Computed values

Within r²SCAN, Rh self-diffusion along the coincidence interface of Rh(111) with Si-terminated 3C-SiC(111) (matched at 4:3 surface cells, rotated by 30°, SiC strained by 0.7% and 0.7%) (remark: this method missed its lab check; an idealized interface; metastable, as the host can rebuild around the defect; may depend on the cell's width) is found to have an E_f(Rh_i) of 3.14 eV.